Simulation summary

At the r2SCAN+D3(BJ)-ATM level, Bi₂STeCl₂ (#156) (remark: without LO-TO splitting) shows a maximum zone-center phonon frequency (no LO-TO splitting) of 248 cm-1.
According to HSE, YCd2SbO6 (R3) (+1.5% shear strain between [0001] and [11-20]) (remark: without LO-TO splitting) has a maximum zone-center phonon frequency (no LO-TO splitting) of 723 cm-1.